Computed values

Sr2MnCu3As4 (space group P-4m2), Si substituting for As (site 2 of 3), 1 in 16 by PBEsol+DMFT (remark: not the ground state) → largest long-lived d-shell local moment in the paramagnetic state 3.718 Bohr magnetons, largest instantaneous d-shell moment m_inst 3.824 Bohr magnetons
ZrTiN (space group Pmmn) by DFT (PBEsol) → calculated energy band gap 0.00 eV
AuBa (space group Pnma) by vdW-DF3-opt1 → DOS within ~0.4 eV of EF 0.650 states/eV per atom
AlGaAg₂Te₄ (space group Fmm2) by DFT (PBEsol) → mean atomic volume 29.8 Å^3/atom
Al₄CuNi₂Pt (space group P4mm), aluminum-site germanium (next to 6 Al and 8 Ni), 1 out of 16 by DFT (r2SCAN) → unit-cell parameter a 2.930 angstrom, lattice parameter c 11.85 angstrom, mean dopant-site bond length (CN = 14) 2.659 angstrom, relative change in mean atomic volume 0.100 %
LaIrPdGa2 (space group P4/nmm), (100) surface, 6.4 Å film by DFT (PBEsol) → E_surf 1.28 J m⁻²
NaCl-type GaTe, gallium-site lead, 1 out of 27 by hybrid DFT (HSE06) (remark: doubtful) → DOS within ~0.4 eV of EF 0.437 states/eV per atom
Al₂Pt₃Zr (space group P6₃/mmc), aluminum-site silicon, 1 out of 12 by hybrid DFT (HSE06) → substitution energy E_sub 0.96 eV